Calculated properties

hexagonal MnSe (manganese selenide) (P63/mmc), (11-20) facet, 3.8 Å film / PBEsol+SOC (remark: not the ground state) / magnetization M: 2.08 μB per atom
orthorhombic CsSn2Br5 (Fmmm), point defect Br(i)^0, 32-atom cell, from the pure elements / HSE06 (remark: doubtful: it includes the strain energy of another functional's geometry) / energy of formation: 1.32 eV
tetragonal TaWMo5 (I4mm), point defect Hf(Mo) (site 1 of 5), 1 in 25 / r2SCAN+D3(BJ) / energy of substitution: 0.79 eV
NbPtAg3Pd (Pm) / HSEsol / volume per atom: 16.0 Å^3/atom
orthorhombic RuCo4Ni (1 1 0) surface (Amm2), 4.3 Å film / PBEsol / magnetization M: 1.31 μB per atom
monoclinic Mn2Co8AlIn5 (P2/m) / PBEsol / magnetization M: 0.63 μB per atom
tetragonal SrRhPdP2 (1 0 0) surface (I-4m2), 4.1 Å film / PBEsol / surface energy σ: 0.95 J/m2
rhombohedral HfS2 (hafnium disulfide) (R-3m), nanosheet, 2 layers / r2SCAN+rVV10 / hole effective mass mh* harmonically averaged over directions: 0.269 m_e